| crystal | symmetry | functional | result |
|---|---|---|---|
| NiPTe | P3m1 | BEEF-vdW | density of states within about 0.2 eV of the Fermi energy 0.440 states/eV per atom; average electron speed at the Fermi level 6.645 10⁵ m/s |
| ZnNi2In | P4/mmm | GGA-PBEsol | incompressibility 152 GPa |